Computed values

crystal & case & functional & remark & result \\
\hline
vapor-phase ligand metathesis of NbI$_5$ with SiH$_2$Cl$_2$ giving NbHI$_4$ and SiHCl$_2$I & - & transition-state theory with Eckart tunneling on PBE0-D3(BJ)//ωB97X-D3(BJ) & not checked against measurements & decadic logarithm of the reaction rate constant in cm³ per molecule per second at 100 °C in the high-pressure limit -22.8; decadic logarithm of the reaction rate constant in cm³ per molecule per second at 200 °C in the high-pressure limit -21.3; decadic logarithm of the reaction rate constant in cm³ per molecule per second at 300 °C in the high-pressure limit -20.3; decadic logarithm of the reaction rate constant in cm³ per molecule per second at 400 °C in the high-pressure limit -19.6 \\
the gas-phase protolysis WO2Cl2 + HBr → WO2BrCl + HCl & - & transition-state theory with Eckart tunneling on r²SCAN-D4//ωB97X-D3(BJ) & the same calculation in ωB97M-V missed its lab check on rates & decadic logarithm of the reaction rate constant in cm³ per molecule per second at 100 °C in the high-pressure limit -19.3; decadic logarithm of the reaction rate constant in cm³ per molecule per second at 200 °C in the high-pressure limit -18.1; decadic logarithm of the reaction rate constant in cm³ per molecule per second at 300 °C in the high-pressure limit -17.2; decadic logarithm of the reaction rate constant in cm³ per molecule per second at 400 °C in the high-pressure limit -16.6 \\
the gas-phase protolysis RhCl3 + (CH3)2NNH2 → Rh(CH3N(CH3)NH)Cl2 + HCl & - & transition-state theory with Eckart tunneling on r²SCAN-D4//ωB97X-D3(BJ) & the same calculation in ωB97M-V missed its lab check on rates; in ωB97M-V at 300 °C it's limited by collisions, so only an upper bound; a ground state's spin is unsure; overstated, as the saddle lies below the reactants & decadic logarithm of the reaction rate constant in cm³ per molecule per second at 100 °C in the high-pressure limit -9.5; decadic logarithm of the reaction rate constant in cm³ per molecule per second at 200 °C in the high-pressure limit -9.4; decadic logarithm of the reaction rate constant in cm³ per molecule per second at 300 °C in the high-pressure limit -9.4; decadic logarithm of the reaction rate constant in cm³ per molecule per second at 400 °C in the high-pressure limit -9.4 \\
gas-phase oxidative addition Ir(acac)(cod) + N2H4 → Ir(acac)(NH2)2(cod) & acac: acetylacetonate, cod: 1,5-cyclooctadiene & transition-state theory with Eckart tunneling on PW6B95-D3(BJ)//ωB97X-D3(BJ) & the same calculation in ωB97M-V missed its lab check on rates; spin-contaminated; may be far slower at low pressure & decadic logarithm of the reaction rate constant in cm³ per molecule per second at 100 °C in the high-pressure limit -39.5; decadic logarithm of the reaction rate constant in cm³ per molecule per second at 200 °C in the high-pressure limit -34.3; decadic logarithm of the reaction rate constant in cm³ per molecule per second at 300 °C in the high-pressure limit -30.8; decadic logarithm of the reaction rate constant in cm³ per molecule per second at 400 °C in the high-pressure limit -28.4 \\
protonolysis reaction GeH$_4$(g) + PH$_3$(g) → GeH$_3$PH$_2$(g) + H$_2$(g) & - & transition-state theory with Eckart tunneling on PW6B95-D3(BJ)//ωB97X-D3(BJ) & the same calculation in ωB97M-V missed its lab check on rates & decadic logarithm of the reaction rate constant in cm³ per molecule per second at 100 °C in the high-pressure limit -45.3; decadic logarithm of the reaction rate constant in cm³ per molecule per second at 200 °C in the high-pressure limit -38.6; decadic logarithm of the reaction rate constant in cm³ per molecule per second at 300 °C in the high-pressure limit -34.0; decadic logarithm of the reaction rate constant in cm³ per molecule per second at 400 °C in the high-pressure limit -30.7 \\
the gas-phase protolysis TiCpCl3 + HI → TiCpCl2I + HCl & - & transition-state theory with Eckart tunneling on PBE0-D3(BJ)//ωB97X-D3(BJ) & the same calculation in ωB97M-V missed its lab check on rates & decadic logarithm of the reaction rate constant in cm³ per molecule per second at 100 °C in the high-pressure limit -22.1; decadic logarithm of the reaction rate constant in cm³ per molecule per second at 200 °C in the high-pressure limit -20.4; decadic logarithm of the reaction rate constant in cm³ per molecule per second at 300 °C in the high-pressure limit -19.3; decadic logarithm of the reaction rate constant in cm³ per molecule per second at 400 °C in the high-pressure limit -18.5 \\
gas-phase oxygen transfer Rh(EtCp) + N2O → RhO(EtCp) + N2 & - & transition-state theory with Eckart tunneling on PW6B95-D3(BJ)//ωB97X-D3(BJ) & the same calculation in ωB97M-V missed its lab check on rates; needs a change of spin, so may be far slower; overstated, as the saddle lies below the reactants; a far lower saddle may exist & log₁₀ k$_∞$ at 100 °C (triplet PES, k$_∞$ in cm³ molec⁻¹ s⁻¹) -9.9; log₁₀ k$_∞$ at 200 °C (triplet PES, k$_∞$ in cm³ molec⁻¹ s⁻¹) -10.6; log₁₀ k$_∞$ at 300 °C (triplet PES, k$_∞$ in cm³ molec⁻¹ s⁻¹) -11.1; log₁₀ k$_∞$ at 400 °C (triplet PES, k$_∞$ in cm³ molec⁻¹ s⁻¹) -11.4 \\
gas-phase protonolysis Sc(N(CH$_3$)$_2$)3 + N$_2$H$_4$ → Sc(N(CH$_3$)$_2$)2(NH$_2$NH) + HN(CH$_3$)$_2$ & - & transition-state theory with Eckart tunneling on PW6B95-D3(BJ)//ωB97X-D3(BJ) & the same calculation in ωB97M-V missed its lab check on rates; in ωB97M-V at 300 °C it's limited by collisions, so only an upper bound; overstated, as the saddle lies below the reactants & decadic logarithm of the reaction rate constant in cm³ per molecule per second at 100 °C in the high-pressure limit -9.4; decadic logarithm of the reaction rate constant in cm³ per molecule per second at 200 °C in the high-pressure limit -9.3; decadic logarithm of the reaction rate constant in cm³ per molecule per second at 300 °C in the high-pressure limit -9.4; decadic logarithm of the reaction rate constant in cm³ per molecule per second at 400 °C in the high-pressure limit -9.6 \\